Formula & Space group & Case & Method & Volume [Å³/atom] \\
\hline
cubic Rh$_{3}$Ir & Pm-3m, No. 221 & -1.5% uniaxial strain along [001] & GAM & 14 \\
WNb2Si2 & P4/mbm & - & HSE06 & 15 \\